Simulation summary

Calculations on an O atom (bonded to 2 Ga and 1 Zn; 3.76 Å from the defect) at interstitial H (charge +1; as a hydroxyl; nearest metals Ga at 2.4 Å, Ga at 2.5 Å, Zn at 2.8 Å, Zn at 2.8 Å and Ga at 3.0 Å) in amorphous Ga-Zn oxide (Ga:Zn = 1:1) with r²SCAN (remark: such values missed their lab check; a learned potential made the glass) yield a quadrupole coupling C_Q of ¹⁷O of 6.16 MHz and a field-gradient asymmetry η of 0.30. Calculations on a Si vacancy in zircon (ZrSiO4) (charge 0, spin 1, about C1 symmetry, nucleus: O with 1 O at 1.20 Å, part of the defect and with the most spin) with HSE06 (remark: a lower, rearranged state exists; the state is in doubt) yield a principal ¹⁷O hyperfine value (smallest in size) of 56.1 MHz, a principal ¹⁷O hyperfine value (middle in size) of -90.6 MHz, a principal ¹⁷O hyperfine value (largest in size) of -98.4 MHz and a core-polarization part of the isotropic ¹⁷O hyperfine coupling of 81.7 MHz.